hybrid DFT (HSE06) predicts that Cs2Tl2NiPdSe4 (space group Pmn2_1) (2:2 superlattice) has a mass density of 6.270 g/cm^3, an average nearest-neighbor distance of 2.793 angstrom, a lattice parameter a of 3.707 angstrom, a lattice constant b of 16.45 angstrom, a c lattice constant of 10.04 angstrom and an average distance between Pd and its 4 nearest neighbours of 2.478 angstrom.